In the lab, Cr2GaC (Cr2AlC type, P63/mmc) shows a band gap of 0 eV (a metal, no gap).
Task: estimate the hybrid DFT (HSE06) result for chromium gallium carbide (Cr2GaC) in R-3m.
Answer: calculated electronic band gap 0.00 eV

Task: estimate the hybrid DFT (HSE06) result for the (010) surface of Co4Al5Si in C2/m (4.0 Å film).
Answer: calculated electronic band gap 0.00 eV

Q: What does hybrid DFT (HSE06) give for Hf2Co3Al intermetallic in P63/mmc?
A: The calculated electronic band gap is 0.00 eV.

Task: estimate the hybrid DFT (HSE06) result for MgAuCu2 intermetallic in I4/mmm.
Answer: calculated electronic band gap 0.00 eV

Q: What does HISS+SOC give for a 2D sheet of TeAsI in P21/m (number of layers: 1)?
A: The calculated electronic band gap is 1.66 eV.

In the lab, V2O5 (Pmmn) shows a band gap of 2.1 eV.
Task: estimate the r²SCAN+D3(BJ) result for beta-V2O5.
Answer: calculated electronic band gap 1.76 eV

Task: estimate the hybrid DFT (HSE06) result for Al4Se4TeS in Pmm2.
Answer: calculated electronic band gap 3.30 eV

Task: estimate the hybrid DFT (HSE06) result for a (010)-oriented surface of CaYRhGa intermetallic in Amm2 (slab thickness = 6.0 Å).
Answer: calculated electronic band gap 0.00 eV

Q: What does hybrid DFT (HSE06) give for a Ge5S2Se2Te(11-20) slab in R3m (slab thickness = 3.9 Å)?
A: The calculated electronic band gap is 1.57 eV.

Task: estimate the DFT (r2SCAN) result for a (110)-oriented surface of neptunium chloride (NpCl4) in I41/amd (slab thickness = 17.4 Å) (remark: doubtful: the cell isn't fully relaxed).
Answer: calculated electronic band gap 0.47 eV

Task: estimate the PBEsol+DMFT result for a (010)-oriented surface of lanthanum manganese nitride (La3Mn2N5) in Immm (slab thickness = 7.5 Å) (remark: not the ground state).
Answer: calculated electronic band gap 0.00 eV

Q: What does hybrid DFT (HSE06) give for a (0001)-oriented slab of Ir4Co intermetallic (~11 Å thick ({111} of the parent cubic lattice), outermost Ir replaced by Ru)?
A: The calculated electronic band gap is 0.00 eV.

Q: What does hybrid DFT (HSE06) give for Ca4AgCuN2 in Amm2?
A: The calculated electronic band gap is 0.00 eV.

Q: What does DFT (r2SCAN) give for In2AsPS4Se4 in C2?
A: The calculated electronic band gap is 1.74 eV.

Q: What does DFT (r2SCAN) give for a (110)-oriented surface of Ru4RhAl5 intermetallic in P4/mmm (slab thickness = 8.4 Å)?
A: The calculated electronic band gap is 0.00 eV.

Q: What does hybrid DFT (HSE06) give for MgCdSn2F12 in I4/mmm?
A: The calculated electronic band gap is 1.34 eV.